First-principles data

Formula; Symmetry; Theory; E_form [eV per atom]
CuInSiGeO6; R3; r2SCAN+rVV10; -1.8
SnSrSe2; Cm; RPA@r2SCAN; -1.4
RhNaF6; R-3; AM05; -1.9
ZrHf2GeO8; I-4; DFT-r2SCAN; -3.3